First-principles data

MgAg2GeSe4 in I-4, (100) surface, 11.9 Å film | hybrid DFT (HSE06) | EA 4.8 eV